Computed values

Crystal & Symmetry & System & Theory & Result \\
\hline
Ta3V3Si2Ge & No. 174 & - & DFT (PBEsol) & V/N 14.5 Å3/atom \\
Ag3SiTe4 & I-42m & Al substituting for Si, 1 in 5 & r2SCAN+SOC & electronic density of states near the Fermi level (within about 0.4 eV) 0.475 states/eV per atom \\
Ba2CaTaO6 & No. 12 & - & SevenNet-0 (machine-learned potential) & V/N 15.9 Å3/atom \\
MgLa4Ag2Cu & C2/m & - & HSE06 hybrid DFT & electronic density of states near the Fermi level (within about 0.4 eV) 0.828 states/eV per atom \\